Computed values

DFT-PBE run on Cd2MgZnTe4 (I-4), Al substituting for Cd (site 2 of 2), 1 in 8 finished: energy of substitution = 0.86 eV